Computed values

amorphous In2O3 (a-In2O3), In atom (neighbours O at 2.07, 2.12, 2.17, 2.19 and 2.20 Å; nearest metal In at 3.19 Å; 3.43 Å from the defect) at an O vacancy (charge +1; the missing O was bonded to 4 In; nearest metals In at 2.0 Å, In at 2.2 Å, In at 2.3 Å, In at 2.7 Å and In at 3.4 Å)
functional: DFT (r2SCAN)
remark: not checked against measurements; a learned potential made the glass; it may ionize in a larger cell; this method's Ga and In couplings were 30 to 70% too small in two measured radicals; the isotropic part lacks core polarization; this form is never the stable one in HSE06
isotropic hyperfine interaction with the indium-115 nucleus: 130 MHz
A_min(¹¹⁵In) (hyperfine principal value of smallest magnitude): 129 MHz
intermediate-magnitude principal value of the ¹¹⁵In hyperfine tensor: 131 MHz
largest-magnitude principal value of the ¹¹⁵In hyperfine tensor: 132 MHz

aqueous cleavage of the Sn-O bond of Sn(OH)3-OGa(OH)2(H2O) (a cluster model of an oxide of In, Ga, Zn or Sn, such as IGZO or ITO) by HCl, 3 further explicit waters, etchant at 1 mol/L, its parts already together, a path on which the metal first binds the new group
functional: ωB97M-V/C-PCM//B3LYP-D4
remark: this method missed its lab check; the change with temperature is unreliable; the metal has fewer neighbors than in many solids, so may react far more easily than its film; the metal may hold too few waters; ωB97M-V's barriers on metals are below measured ones; forms with a further bridge, which can be much lower, were left out
log10(k_Eyring/s⁻¹) per bond at 80 °C with 1 mol/L pre-associated etchant: 4.0